Within rev-vdW-DF2, OF2 (space group I41/amd) (P = 0.5 GPa) is found to have an atomic volume of 15.5 A^3/atom.
Within r²SCAN, Cr3Co4Sn2 (space group P-3m1) (remark: not the ground state) is found to have a calculated E_gap of 0.00 eV.